cubic Ti2V2O7 in Fd-3m, #227 (on the lattice of Al2Ti2O7) was studied in PBEsol, where its net magnetic moment equals 0.35 μB per atom.
monoclinic Ni6PtPd3 in Cm, #8 (Cm order with 36% unlike pairs) was studied in HSE06, where its net magnetic moment equals 0.76 μB per atom.
CsCl-type FeCo was studied in PBEsol+SOC, where its net magnetic moment equals 2.21 μB per atom. In the lab, FeCo (Pm-3m) shows a saturation moment per atom of 2.35 μB (CuZn type, 0 K, ordered state).
Within r2SCAN, orthorhombic Ni3Rh in Pmmn, #59 is found to have a net magnetic moment of 0.87 μB per atom.
tetragonal CoPd2Ni in I4/mmm, #139 was studied in LDA, where its net magnetic moment equals 0.78 μB per atom.
Within PBEsol, Ag3CrH6 in C2/m is found to have a net magnetic moment of 0.30 μB per atom.
Co2Cu5Ni5 in C2/m (on the lattice of Co2Pt5Ni5) was studied in optPBE-vdW, where its net magnetic moment equals 0.47 μB per atom.
CoRuAg14 in Cmmm was studied in r2SCAN, where its net magnetic moment equals 0.21 μB per atom.